DFT results

Task: estimate the DFT-HSE06 result for the Sn_Hf–F_O center in monoclinic HfO2 (P2_1/c).
Answer: metastable (0/+) level relative to the valence band maximum 4.38 eV, metastable (0/+) level's depth below the conduction band minimum 1.31 eV, metastable (−/0) level relative to the valence band maximum 3.91 eV and metastable (−/0) level's depth below the conduction band minimum 1.78 eV